First-principles data

Au7 Nb6 (space group #166), lattice fixed to that of Nb$_6$Ni$_7$
functional: GGA-PBEsol
near-Fermi-level density of states (DOS, window half-width ≈ 0.4 eV): 0.714 states/eV per atom

bcc Fe (space group Im-3m), spins up-up-down
functional: WC
near-Fermi-level density of states (DOS, window half-width ≈ 0.4 eV): 1.264 states/eV per atom
DOS spin polarization near E$_F$: 10.75 %
maximum local spin moment: 1.992 μB
energy relative to the FM-initialized state: 113.9 meV per Fe atom
measured: Fe (Im-3m): ordered moment = 2.18 μB (for Fe, spin moment, 3d plus 4s, neutron diffraction)

B4 In2 P1 Sb5 (space group #156), under biaxial strain of -0.75% in the (0001) plane
functional: rev-vdW-DF2
near-Fermi-level density of states (DOS, window half-width ≈ 0.4 eV): 0.342 states/eV per atom
mean in-plane stress σ$_∥$ (positive = tensile): -0.907 GPa

Cu6 Ge2 In1 Y6 (space group #12), at 15 GPa
functional: GGA-PBEsol
near-Fermi-level density of states (DOS, window half-width ≈ 0.4 eV): 0.613 states/eV per atom

Al3 In1 La4 Zn4 (space group #6)
functional: MGGAC
near-Fermi-level density of states (DOS, window half-width ≈ 0.4 eV): 0.512 states/eV per atom

Hf4 S8 Te2 Zr1 (space group #12), at 2 GPa
functional: rev-vdW-DF2
near-Fermi-level density of states (DOS, window half-width ≈ 0.4 eV): 0.206 states/eV per atom

Sc2CrMnCSi2 (space group Cm), Cm order with 33% unlike pairs
functional: v2-sregTM
near-Fermi-level density of states (DOS, window half-width ≈ 0.4 eV): 0.541 states/eV per atom
DOS spin polarization near E$_F$: 13.36 %
maximum local spin moment: 1.352 μB

Ga7 Ge5 (space group #8)
functional: r2SCAN meta-GGA
near-Fermi-level density of states (DOS, window half-width ≈ 0.4 eV): 0.416 states/eV per atom

S8 Sn1 V1 W2 (space group #44), -2.25% (010) biaxial strain, out-of-plane dimension fixed
functional: BEEF-vdW
near-Fermi-level density of states (DOS, window half-width ≈ 0.4 eV): 0.243 states/eV per atom
DOS spin polarization near E$_F$: 31.75 %
maximum local spin moment: 1.164 μB

Hg2 Mg4 S1 Te5 (space group #156), at 2 GPa
functional: rSCAN
near-Fermi-level density of states (DOS, window half-width ≈ 0.4 eV): 0.250 states/eV per atom

Co1 Mg1 Ni3 O8 (space group #166)
functional: HSE06 hybrid DFT
near-Fermi-level density of states (DOS, window half-width ≈ 0.4 eV): 0.358 states/eV per atom

Cr2 Nb1 O8 V1 (space group #47)
functional: BLYP
near-Fermi-level density of states (DOS, window half-width ≈ 0.4 eV): 0.370 states/eV per atom
DOS spin polarization near E$_F$: 91.25 %
maximum local spin moment: 2.550 μB

Ca1 Cu1 Ge3 Pd2 Sr1 (space group #1)
functional: GGA-PBEsol
near-Fermi-level density of states (DOS, window half-width ≈ 0.4 eV): 0.557 states/eV per atom

Hf1 Si8 Ti2 Zr1 (space group #6), under biaxial strain of -0.8% in the (100) plane
functional: LAK
near-Fermi-level density of states (DOS, window half-width ≈ 0.4 eV): 0.257 states/eV per atom

Ca5 Li3 Pt3 Sr1 (space group #8)
functional: TM
remark: doubtful: the average over energy may be far from the value at the Fermi level itself, and can even change the other way
near-Fermi-level density of states (DOS, window half-width ≈ 0.4 eV): 0.547 states/eV per atom

Ti2RhNiAg2Al2 (space group P4mm)
functional: r2SCAN meta-GGA
near-Fermi-level density of states (DOS, window half-width ≈ 0.4 eV): 0.489 states/eV per atom
configurational energy (P$\bar{4}$m2 ordering taken as zero): 67.60 meV per atom